Ti6FeCo (space group C2/m, No. 12) by vdW-DF (remark: doubtful: it includes the strain energy of another functional's geometry) → energy of mixing from Ti3Fe and Ti3Co in the Immm structure 2.830 meV/atom